First-principles data

Ni6CuGe (P-6m2), neutral Ni vacancy (site 2 of 2), 24-atom cell by N12 => density of states N(E) averaged over approximately EF ± 0.4 eV 1.300 states/eV per atom, spin polarisation near the Fermi level -14.86 %, maximum site-projected spin moment 0.186 μ_B
Hf3Co2Zn3 (P31m, no. 157) by r²SCAN => density of states N(E) averaged over approximately EF ± 0.4 eV 0.639 states/eV per atom
CaIn2 (P6_3/mmc, no. 194), Ag_{In} center, 25% Ag substitution by LDA => density of states N(E) averaged over approximately EF ± 0.4 eV 0.475 states/eV per atom
RhPtNi2 (I-4m2, no. 119) by r²SCAN => lattice parameter a 3.679 Å, c 7.569 Å, theoretical density 13.46 g/cc, average nearest-neighbor distance ⟨dNN⟩ 2.602 Å, minimum interatomic distance 2.602 Å
Ti2Ge(101) surface (P4/nmm, no. 129), t_film = 9.7 Å by HSEsol => computed energy gap 0.00 eV
Sc3Pd7(100) surface (C2/m, no. 12), t_film = 14.1 Å by r²SCAN => work function φ 3.66 eV
Nb2RuPd5 (Pbam, no. 55), Pd_{Ru}[0] center, pure-element reservoirs, 32-atom supercell by HSE06 (remark: doubtful: it includes the strain energy of another functional's geometry) => defect formation enthalpy ΔHf 0.55 eV
ordered Sn0.2Ge0.2Si0.6 (R-3m, no. 166) by HSE06 => computed max. energy gap near EF 0.534 eV, computed gap between the highest occupied and lowest unoccupied levels 0.534 eV
CaScZnGa(110) surface (F-43m, no. 216), t_film = 7.3 Å by LDA (remark: doubtful: it includes the strain energy of another functional's geometry) => specific surface energy 1.23 J m-2
Pt2NiCuAl6 (P3m1, no. 156) by LDA => density of states N(E) averaged over approximately EF ± 0.2 eV 0.200 states/eV per atom
Ta2Si(100) surface (I4/mcm, no. 140), t_film = 12.3 Å by r²SCAN => work function φ 3.84 eV
Zr3Ir2RhAl3 (P31m, no. 157), C_{i}[0] center, periodic cell with 27 atoms by HSE06 => density of states N(E) averaged over approximately EF ± 0.4 eV 0.424 states/eV per atom